Computed values

compound  space group  case  functional  remark  result
Aurivillius-phase SrBi2Ta2O9  Cmc21  Ni on Sr's site  r2SCAN  this charge state isn't settled  distance between Ni and its nearest neighbor O in the -1 charge state 1.93 Å; Ni dopant offset from the lattice site at q = -1 1.37 Å
hydroxylated monoclinic ZrO2(-111), with 4.5 bridging OH per nm²  -  surface O atom (bonded to 3 Zr, and to Cl of the adsorbate; 0.9 Å below the adsorbate-free surface's top heavy atom) beside intact adsorbed ClF3, coverage 0.75 per nm²  r2SCAN ΔSCF on r2SCAN+rVV10 geometries  its lab check passed, but had no case like this; at best metastable, as a reacted form is lower  O 1s BE (vs. E_vac of the adsorbate-free surface, one-point calibration to experiment) 535.25 eV; O 1s CLS relative to the substrate component 0.59 eV; initial-state part of BE(O 1s) − BE(substrate O 1s) 0.84 eV; ΔBE_final(O 1s) vs. substrate peak -0.25 eV
α-quartz O2Si  P3221  interstitial Li adjacent to a N-on-O substitution, net magnetization 1 μB (q = -1), 0 μB (q = -2), metastable geometry for q = -2  HISS  one charge is never the lowest (negative U); a lower electronic state was found; the pair isn't bound at some charges; such barriers missed their lab check, and real ones can be far lower  classical thermal barrier for electron capture from the 1D configuration-coordinate model, starting charge state -1 0.38 eV; Marcus electron-capture barrier, q = -1 0.24 eV
gas-phase ligand exchange Rh(EtCp)(cod) + Al(CH3)3 → Rh(CH3)(cod) + Al(EtCp)(CH3)2  -  cod: 1,5-cyclooctadiene  transition-state theory with Eckart tunneling on ωB97M-V//ωB97X-D3(BJ)  not checked against measurements  log10 of the ratio of reaction rate to collision rate at 100 °C in the high-pressure limit -21.0; log10 of the ratio of reaction rate to collision rate at 200 °C in the high-pressure limit -16.3; log10 of the ratio of reaction rate to collision rate at 300 °C in the high-pressure limit -14.1; log10 of the ratio of reaction rate to collision rate at 400 °C in the high-pressure limit -12.9
amorphous InGaZnO4 slab bearing 6.9 OH per square nanometer of surface  -  band of the bend of OH bonded to Ga and In (the 2nd highest in wavenumber of 3 such; one mode per cell) at the reacting site after the step O-H* + O-SiH2(NEt2)* → (O)2SiH2* + HNEt2 (earlier: SiH2(NEt2)2 binds at O-H and loses NEt2 as HNEt2), supercell cross-section 1.2 nm²  PBEsol  such values missed their lab check in r2SCAN+rVV10; one small patch, and a learned potential made the glass; the product may have lower forms  harmonic wavenumber 924 cm-1
CF2 on unpassivated, bare Ru(10-10)  -  adsorbed without dissociation, 1.09/nm²  rev-vdW-DF2  the same calculation in r2SCAN+rVV10 missed its lab check; at best metastable, as a reacted form is lower in r2SCAN+rVV10  E_ads (negative for stable adsorption) -2.75 eV
a-Ga2O3  -  O atom (neighbours Ga at 1.88 Å (which has 4 O), Ga at 1.89 Å (4 O), Ga at 2.09 Å (4 O); 2.35 Å from the defect) at an O vacancy with one H 2.5 Å away (charge 0; as H on metal; the missing O was bonded to 3 Ga; the metals nearest to the vacant site are Ga at 1.8 Å, Ga at 1.8 Å, Ga at 2.5 Å, Ga at 3.1 Å and Ga at 3.4 Å)  LAK on r2SCAN geometries  a learned potential made the glass; this form is never the stable one in HSE06  Ns↑ − Ns↓ in the atom's PAW sphere 0.009 electrons; on-site p spin magnetisation within the PAW radius 0.053 electrons
a 5-layer stack of MoSe2 in AbA BcB CaC BcB CaC stacking  -  sites lettered from the bottom, anions in capitals  HSE06 on r2SCAN+rVV10 geometries  not checked against measurements  conduction band minimum at 0.56 of the way along Γ–K relative to the top vacuum level -3.943 eV; CBM weight on layer 1 from the bottom 15 %; CBM weight on layer 2 from the bottom 29 %; CBM weight on layer 3 from the bottom 27 %; CBM weight on layer 4 from the bottom 22 %; CBM weight on layer 5 from the bottom 6 %
NTa  P-62m  interstitial B, another low-energy configuration, substitutional B on the N sublattice with the ejected N left off-lattice, B with 5 Ta and 1 N neighbors and 0.06 Å from the closest N site of the perfect crystal  r2SCAN  not checked against measurements  energy relative to r2SCAN's most stable site (B next to 1 N, host N displaced off the lattice sites), without zero-point energy 0.05 eV
Ge  -  interstitial O adjacent to a S substitutional, ground-state configuration in each charge state  r2SCAN  -  relaxation volume (charge state +2, electron reservoir at the VBM) 17.2 Å^3; ΔV_rel (q = +2, EF = EC) 32.1 Å^3; minimum dE_f/dε over defect orientations for biaxial tensile strain in the (001) plane, q = +2, EF at the VBM -103 meV/%; upper bound over defect orientations of the formation energy change per unit tensile biaxial strain in the (001) plane, charge +2, Fermi level at VBM -99 meV/%; minimum ∂E_form/∂ε over orientations, uniaxial tension along [110] with lateral relaxation, charge state +2, Fermi level at Ev -89 meV/%; strain coefficient of the formation energy (tension positive) for uniaxial loading along [110] with free lateral relaxation, most positive over orientations, charge +2, Fermi level at EV -9 meV/%
amorphous In-Zn-O with In:Zn = 5:1  -  O atom (bonded to 3 In and 1 Zn; 2.95 Å from the defect) at interstitial H (charge -1; as a hydroxyl; nearest metals Zn at 2.2 Å, In at 2.3 Å, In at 2.6 Å, In at 2.8 Å and In at 3.4 Å)  HSE06 on r2SCAN geometries  such values missed their lab check; a learned potential made the glass; it may ionize in a larger cell; metals trap two of the electrons, and in HSE06 such forms are almost never as stable as charge +1  ¹⁷O NMR quadrupolar coupling parameter C_Q -2.38 MHz
single H trapped in an O vacancy in amorphous In2O3 (150-atom models)  -  site average  HSE06  a learned potential made the glass; not checked against measurements; the RPA puts such levels lower in energy; leaves out sites that trap nothing, so probably too deep for the whole film; some of its traps are shallow in r2SCAN, and may ionise in a larger cell  (+/−) defect level below the bottom of the conduction band -1.36 eV; (+1/-1) charge transition level below the conduction band minimum, after any downhill hop in each charge state -1.50 eV
amorphous Ga-Zn-O with Ga:Zn = 1:2  -  O atom (neighbours Zn at 1.93 Å (which has 4 O), Zn at 1.94 Å (4 O), Zn at 1.96 Å (4 O), Zn at 2.05 Å (5 O); 2.56 Å from the defect) at an O vacancy (charge 0; the missing O was bonded to 1 Ga and 3 Zn; nearest metals Ga at 1.4 Å, Zn at 1.6 Å, Zn at 2.2 Å, Zn at 2.3 Å and Zn at 3.2 Å)  r2SCAN with a full core hole  such values missed their lab check; a learned potential made the glass  O K-edge absorption onset shift relative to the same atom without the defect -0.11 eV; O K-edge absorption centroid shift relative to the same atom without the defect -0.15 eV
Re2/Cu(100)  -  lowest-energy structure found, unreacted with the surface  r2SCAN+rVV10  this method missed its lab check  binding energy per atom relative to isolated adatoms (positive = bound) 1.25 eV; detachment energy of one atom to an isolated adatom 2.50 eV; energy per atom above the bulk-metal reference 3.15 eV; average energy per atom needed to remove all atoms of the cluster from the surface to vacuum as free atoms 4.81 eV
amorphous In-Ga-Zn oxide (In:Ga:Zn = 1:3:6)  -  O atom (neighbours Ga at 1.92 Å (which has 4 O), Ga at 2.00 Å (4 O), Zn at 2.06 Å (4 O), Zn at 2.26 Å (4 O); 2.39 Å from the defect) at an O vacancy (charge +2; the missing O was bonded to 1 Ga and 3 Zn; nearest metals Ga at 2.0 Å, Zn at 2.1 Å, Zn at 2.7 Å, Zn at 2.8 Å and Ga at 3.4 Å)  r2SCAN  such values missed their lab check; a learned potential made the glass; the sign means little, as η is near 1  ¹⁷O NMR quadrupolar coupling parameter C_Q 2.40 MHz; EFG asymmetry parameter η 0.98
the reaction MoOBr* → MoBr* + O* on Si-terminated Mo3Si(110) precovered with 17.7 Si per nm²  -  1.35 nm² cell  r2SCAN+rVV10//rev-vdW-DF2  this method puts whole depositions too far uphill; the surface itself rearranges; an adsorbed state may be short-lived; the search may have missed a lower arrangement of the layer  reaction energy for separately adsorbed reactants and products -0.85 eV